DFT results

With r²SCAN, we obtain for TiCrSn2O8 [Immm] a maximum zone-centre vibrational frequency of the computational cell of 795.5 cm^-1 and a largest single-site spin moment (m_max) of 1.846 Bohr magnetons. With GGA-PBEsol, we obtain for ordered Hg0.5Zn0.5Se [Cm] (at 4 GPa) (remark: doubtful: the gap is so narrow that the bands may be crossed or inverted) a theoretical band gap of 0.0 eV. With PET-MAD-S 1.6 (machine-learned potential), we obtain for Mg2PtAg [Cmmm] a formation energy from the elements of -0.6 eV/atom. Calculations on carbon disulphide [R-3c] (at 8 GPa) with HSE06+D3(BJ) yield a volume of 18 Å³/atom.